DFT (r2SCAN) gives Ti3GeO (space group Cmcm) an elastic constant (C44) of 97.6 GPa, an elastic constant (C55) of 109 GPa and an elastic constant (C66) of 134 GPa.

DFT (r2SCAN) gives Ba2AuGa3 (space group Fmmm) an elastic constant (C44) of 17.6 GPa, an elastic constant (C55) of 20.5 GPa and an elastic constant (C66) of 19.4 GPa.